| formula | system | theory | remark | change in the mean electrostatic potential at GaSe-type AlTe's atoms relative to the polar layer's [V] |
|---|---|---|---|---|
| monolayer AlTe in the GaSe structure on polar monolayer α-In2Se3 | 1×1 on 1×1 cells, the polar layer strained to fit, as the polar layer's dipole switches from away from GaSe-type AlTe to toward it | HSE06 on r²SCAN+rVV10 geometries | not checked against measurements | 1.233 |